At the r²SCAN ΔSCF on r²SCAN+rVV10 geometries level, a surface O atom (bonded to 3 Hf, and to S of the adsorbate; 0.2 Å below the adsorbate-free surface's top heavy atom) beside reacted SF4 (split into F3S (on Hf and O) and F (on Hf)) on bare, unpassivated (-111) surface of the monoclinic polymorph of HfO2 (surface coverage 0.76 nm⁻²) (remark: its lab check passed, but had no case like this; other products may be lower) shows a core-level O 1s binding energy (from the vacuum level of the adsorbate-free surface, calibrated to one measured line) of 538.65 eV, a core-level O 1s binding-energy shift (relative to the substrate's own line) of 3.17 eV, an initial-state part of the O 1s shift (relative to the substrate's own line) of 2.27 eV and a final-state (screening) part of the O 1s shift (relative to the substrate's own line) of 0.90 eV.
At the HSE06 ΔSCF on r²SCAN+rVV10 geometries level, a surface O atom (bonded to Si, and to Ta of the adsorbate; accepting an H bond from O; 0.2 Å below the adsorbate-free surface's top heavy atom; one of 2 alike) beside the adsorbed product of the step O-H* + O-Ta(NMe2)4* → (O)2Ta(NMe2)3* + HNMe2 (earlier: Ta(NMe2)5 binds at O-H and loses NMe2 as HNMe2) on amorphous SiO2 with 4.1 OH groups/nm² (surface coverage 0.69 nm⁻²) (remark: its lab check passed, but had no case like this; one small patch, and a learned potential made the glass; the surface is metastable, as it has a lower form; the product may have lower forms) shows a core-level O 1s binding energy (from the vacuum level of the adsorbate-free surface, calibrated to one measured line) of 536.40 eV and a core-level O 1s binding-energy shift (relative to the substrate's own line) of -1.77 eV.
According to r²SCAN ΔSCF on r²SCAN+rVV10 geometries, a surface O atom (bonded to Ga, and to In of the adsorbate; level with the adsorbate-free surface's top heavy atom) beside the adsorbed product of the step O-H* + InMe3 → O-InMe2* + CH4 on GaAs(110), with one OH on each top Ga and one H on each top As (coverage 0.74 per nm²) (remark: its lab check passed, but had no case like this; the surface is metastable, as it has a lower form; the product may have lower forms) has a core-level O 1s binding energy (from the vacuum level of the adsorbate-free surface, calibrated to one measured line) of 533.53 eV.
At the PBEsol ΔSCF on r²SCAN geometries level, an added O atom (bonded to 1 Al at 1.86 Å and 3 Mo at 2.08 to 2.19 Å; 1.1 Å outside the electrode's outer plane) at interstitial O (1.1 Å outside the electrode's outer plane) in a stack of Mo(110)/amorphous Al2O3/Mo(110) with an excess of 6.2 O atoms nm⁻² (remark: atoms' shifts narrowly missed their lab check; one small model of the interface; the stack has a lower, rebuilt form; the oxide's binding energies are probably too high) shows a core-level O 1s binding energy (from the Fermi level, calibrated to one measured line) of 530.96 eV.